Ga2 Se1 Te1 (Fmmm, no. 69) (-1% isotropic strain within the (001) plane) was studied in PBE, where its longest Ga–X distance (X = first-shell neighbor) equals 3.418 Å and its out-of-plane strain normal to (001) equals 0.573 %.
gallium tantalate (Cmc2$_{1}$, no. 36) (-1% isotropic strain within the (010) plane) was studied in PBE, where its longest Ga–X distance (X = first-shell neighbor) equals 2.085 Å and its out-of-plane strain normal to (010) equals 0.965 %.
Al1 As4 Ga3 (Cm, no. 8) (+3% [001] uniaxial strain) was studied in PBEsol, where its longest Ga–X distance (X = first-shell neighbor) equals 2.492 Å and its average transverse strain equals -0.830 %.
Within PBE, Al2 As3 Ga2 Sb1 (Cm, no. 8) (+2.25% isotropic strain within the (010) plane) is found to have a longest Ga–X distance (X = first-shell neighbor) of 2.685 Å and an out-of-plane strain normal to (010) of -1.087 %.
Ga1 N3 Sc2 (C2/m, no. 12) (-2% [100] uniaxial strain) was studied in PBE, where its longest Ga–X distance (X = first-shell neighbor) equals 2.320 Å and its average transverse strain equals 0.496 %.
Within PBEsol, Ga1 In3 P4 (Amm2, no. 38) (+1.5% isotropic strain within the (001) plane) is found to have a longest Ga–X distance (X = first-shell neighbor) of 2.450 Å and an out-of-plane strain normal to (001) of -1.610 %.
Ga2 N5 Sc3 (C2/m, no. 12) (-1.5% isotropic strain within the (001) plane) was studied in PBEsol, where its longest Ga–X distance (X = first-shell neighbor) equals 2.248 Å and its out-of-plane strain normal to (001) equals 1.160 %.
Ga2NAs (Cm) (+1% biaxial strain in the (001) plane) was studied in r2SCAN, where its longest Ga–X distance (X = first-shell neighbor) equals 2.391 Å and its out-of-plane strain normal to (001) equals -0.775 %.
Within r²SCAN+D3(BJ), B7 Ga1 N8 (Imm2, no. 44) (at a pressure of 1.5 GPa) is found to have a longest Ga–X distance (X = first-shell neighbor) of 1.653 Å and a volumetric strain of -3.747 %.
Within PBEsol, Ga3 In1 O6 (Cm, no. 8) (at a pressure of 3 GPa) is found to have a longest Ga–X distance (X = first-shell neighbor) of 2.076 Å and a volumetric strain of -7.613 %.
Within r2SCAN, As1 Ga6 Sb5 (Cm, no. 8) (-1% isotropic strain within the (001) plane) is found to have a longest Ga–X distance (X = first-shell neighbor) of 2.668 Å and an out-of-plane strain normal to (001) of 0.524 %.
Ba2GaTaO6 (P4/mmm) (+2.4% biaxial strain in the (100) plane, other dimensions held) was studied in PBEsol (remark: doubtful), where its longest Ga–X distance (X = first-shell neighbor) equals 2.199 Å.
Al2 Ga2 Ge1 O8 (C2/m, no. 12) (+1% [001] uniaxial strain) was studied in PBEsol, where its longest Ga–X distance (X = first-shell neighbor) equals 1.880 Å and its average transverse strain equals -0.361 %.
Within r²SCAN+D3(BJ), As2 Cd1 Ga2 (Cmmm, no. 65) (at a pressure of 2 GPa) is found to have a longest Ga–X distance (X = first-shell neighbor) of 2.802 Å and a volumetric strain of -2.829 %.
Within PBEsol, As3 Ga4 P1 (Cm, no. 8) (-2% isotropic strain within the (001) plane) is found to have a longest Ga–X distance (X = first-shell neighbor) of 2.440 Å and an out-of-plane strain normal to (001) of 1.431 %.
Ga2 In1 P3 (Imm2, no. 44) (at a pressure of 8 GPa) was studied in PBEsol, where its longest Ga–X distance (X = first-shell neighbor) equals 2.304 Å and its volumetric strain equals -8.137 %.
Within PBEsol, Ga4AlAs5 (Imm2) (-2.25% uniaxial strain along [100]) is found to have a longest Ga–X distance (X = first-shell neighbor) of 2.465 Å and an average transverse strain of 0.548 %.
Al2 B3 Ga1 N6 (Cm, no. 8) (+1.5% [100] uniaxial strain) was studied in PBEsol, where its longest Ga–X distance (X = first-shell neighbor) equals 1.901 Å and its average transverse strain equals -0.328 %.
Within PBEsol, As2 Ga1 In2 P1 (Cm, no. 8) (+1% isotropic strain within the (001) plane) is found to have a longest Ga–X distance (X = first-shell neighbor) of 2.494 Å and an out-of-plane strain normal to (001) of -0.850 %.
As2 B3 Ga1 N2 (Pmm2, no. 25) (at a pressure of 2 GPa) was studied in rev-vdW-DF2, where its longest Ga–X distance (X = first-shell neighbor) equals 1.809 Å and its volumetric strain equals -4.670 %.
Within PBE, Al3 As6 Ga1 In2 (Cm, no. 8) (-1% isotropic strain within the (010) plane) is found to have a longest Ga–X distance (X = first-shell neighbor) of 2.508 Å and an out-of-plane strain normal to (010) of 0.620 %.
Al3 Ga1 In4 N8 (Cm, no. 8) (+0.5% isotropic strain within the (001) plane) was studied in PBE, where its longest Ga–X distance (X = first-shell neighbor) equals 2.114 Å and its out-of-plane strain normal to (001) equals -0.384 %.
Within PBE, As1 Ga1 In1 Sb1 (Pmm2, no. 25) (+2.4% isotropic strain within the (001) plane) is found to have a longest Ga–X distance (X = first-shell neighbor) of 2.703 Å and an out-of-plane strain normal to (001) of -2.303 %.
Ga1 N5 Sc4 (C2/m, no. 12) (-1% isotropic strain within the (100) plane) was studied in PBE, where its longest Ga–X distance (X = first-shell neighbor) equals 2.278 Å and its out-of-plane strain normal to (100) equals 0.608 %.
Ga6SeS5 (Cm) (+1% biaxial strain in the (100) plane) was studied in PBE+D3(BJ), where its longest Ga–X distance (X = first-shell neighbor) equals 2.468 Å and its out-of-plane strain normal to (100) equals -0.832 %.
Within PBEsol, Ga2 In2 Se1 Te3 (Pmm2, no. 25) (at a pressure of 1.5 GPa) is found to have a longest Ga–X distance (X = first-shell neighbor) of 2.966 Å and a volumetric strain of -2.636 %.
Within PBEsol, Al2 Ga4 N3 P3 (Cm, no. 8) (-1.5% isotropic strain within the (100) plane) is found to have a longest Ga–X distance (X = first-shell neighbor) of 2.357 Å and an out-of-plane strain normal to (100) of 1.254 %.
Within PBEsol, Ga3Al5N3As5 (Cm) (+1% biaxial strain in the (100) plane) is found to have a longest Ga–X distance (X = first-shell neighbor) of 2.645 Å and an out-of-plane strain normal to (100) of -0.783 %.
Ga1 In3 N4 (Pm, no. 6) (-2% isotropic strain within the (001) plane) was studied in PBE, where its longest Ga–X distance (X = first-shell neighbor) equals 2.034 Å and its out-of-plane strain normal to (001) equals 1.631 %.
Within PBE, Al1 Ga3 O6 (Cm, no. 8) (+2% [001] uniaxial strain) is found to have a longest Ga–X distance (X = first-shell neighbor) of 2.109 Å and an average transverse strain of -0.627 %.
Al2 Ga2 O8 Si1 (Cm, no. 8) (+0.75% isotropic strain within the (001) plane) was studied in r2SCAN, where its longest Ga–X distance (X = first-shell neighbor) equals 2.157 Å and its out-of-plane strain normal to (001) equals -0.461 %.
Within PBEsol, Bi3 Ga2 Sb1 Tl2 (Pm, no. 6) (-2.4% isotropic strain within the (001) plane) is found to have a longest Ga–X distance (X = first-shell neighbor) of 3.105 Å.